Relaxed structures from a DFT study of the gas-phase protolysis Ni(CH2CHCH2)2 + HBr → Ni(CH2CHCH2)Br + CH3CHCH2

They can include metastable forms and fragments. Learned potentials proposed many of the starting structures.

A free molecule (1 Br, 3 C, 5 H and 1 Ni atoms, singlet), relaxed in ωB97X-D3(BJ):
10
pbc="F F F"
Ni 0.354 -1.093 0.163
Br 1.965 -2.46 0.825
C 0.749 0.784 0.411
H 1.376 1.026 -0.455
H 1.149 1.083 1.384
C -0.65 0.595 0.251
H -1.325 0.693 1.108
C -1.046 -0.118 -0.889
H -0.511 0.009 -1.838
H -2.062 -0.519 -0.959

A free molecule (1 Br, 3 C, 5 H and 1 Ni atoms, triplet), relaxed in ωB97X-D3(BJ):
10
pbc="F F F"
Ni 0.139 -1.145 0.519
Br 0.335 -3.044 1.709
C 1.123 0.712 0.089
H 2.134 0.752 -0.32
H 0.973 1.17 1.075
C 0.021 0.475 -0.752
H 0.227 0.213 -1.799
C -1.281 0.247 -0.268
H -1.593 0.679 0.692
H -2.079 -0.059 -0.947

The products' complex (1 Br, 6 C, 11 H and 1 Ni atoms, singlet), relaxed in ωB97X-D3(BJ):
19
pbc="F F F"
Ni -0.322 0.591 -0.051
C 0.346 2.488 -0.094
H -0.381 2.886 -0.812
H 0.45 3.048 0.837
C 1.354 1.611 -0.521
H 2.219 1.419 0.125
C 1.024 0.695 -1.538
H 0.357 1.009 -2.351
H 1.708 -0.124 -1.78
C -0.156 -1.911 1.57
H -0.001 -2.998 1.679
H -1.093 -1.623 2.065
C -0.177 -1.561 0.109
H 0.738 -1.791 -0.45
C -1.293 -1.203 -0.597
H -1.269 -1.164 -1.691
H -2.268 -1.136 -0.11
Br -1.91 1.169 1.523
H 0.675 -1.407 2.087
